Simulation summary

| compound | symmetry | case | functional | result |
|---|---|---|---|---|
| Al4P2AsSb | Amm2 | -1.5% biaxial strain in the (001) plane | DFT (PBEsol) | energy difference ΔE with respect to the unstrained lattice 3.643 meV atom⁻¹; average of the two in-plane principal stresses (tension taken as positive) -1.707 GPa |
| Al4SiC4 | P63mc | uniaxial [11-20] strain of +2.25%, laterally clamped | PET-OMat-S (machine-learned potential) | energy difference ΔE with respect to the unstrained lattice 5.820 meV atom⁻¹; σ_uniaxial (tensile > 0) 7.114 GPa |
| ZnS (zinc sulfide) | R3m | +3% equibiaxial strain in (0001) | DFT-LDA | energy difference ΔE with respect to the unstrained lattice 17.15 meV atom⁻¹; average of the two in-plane principal stresses (tension taken as positive) 4.718 GPa |
| ZnAl2Se4 (zinc aluminum selenide) | P-42m | uniaxially strained by +1.5% along [110] | DFT-LDA | energy difference ΔE with respect to the unstrained lattice 1.424 meV atom⁻¹; σ_uniaxial (tensile > 0) 1.335 GPa |